DFT results

## Sr2CdMoO6 [I4/m, No. 87]
SevenNet-0 (machine-learned potential) results
volume: 14 Å³ per atom